revPBE gives cubic Al7Ga in #225 (remark: doubtful: it includes the strain energy of another functional's geometry) an energy of mixing from Al and Ga in the Fm-3m structure of 14.73 meV/atom.